Computed values

We ran PBEsol on rhombohedral PbAl2HfO6 in R32, rhombohedral and found that its orientationally averaged effective hole mass (harmonic average) is 1.314 mₑ.